First-principles data

4H-S2Sn, Ag(Sn), 1 out of 8 by vdW-DF-cx → ΔE_sub 2.53 eV
CaLa2HfO6 in P21/c, (010) surface, 9.0 Å film by HSE06 → IP 6.17 eV
AgF4Pd, (100)-oriented slab, approximately 11 Å in thickness, {110}-oriented in the parent tetragonal frame, chlorine in place of the outermost fluorine by HSE03 → workfunction 6.18 eV
Co2Ni3Pt (010) in No. 38, 3.9 Å thick by GGA-PBEsol → ⟨dNN⟩ 2.337 Å, geometric slab thickness excluding atomic radii 2.803 Å, min. internuclear distance 2.216 Å
MgLaZnIn2 in I-4m2 by r2SCAN+SOC → average DOS within approximately ±0.4 eV of the Fermi level 0.322 states/eV per atom
Ti5Ge3 in P63/mcm, V substituting for Ge, 1 in 12 by r²SCAN → a-axis length 7.548 Å, lattice parameter c 5.207 Å, average distance from the dopant site to its 11 nearest neighbors 2.707 Å, ΔV_atom/V_atom 0.223 %
Be2SnSiAs4 in I-4 by r²SCAN → c33 127.4 GPa, c44 64.52 GPa, Poisson's ratio (Voigt–Reuss–Hill average) 0.214, longitudinal wave velocity of the polycrystalline aggregate 5.588 km/s, transverse elastic wave velocity in the polycrystal 3.371 km/s, Debye temperature ΘD from the average sound velocity 404.8 K
AlIn2NP2 (010) in No. 44, 9.8 Å thick by LDA (remark: doubtful: it includes the strain energy of another functional's geometry) → specific surface energy 0.94 J/m2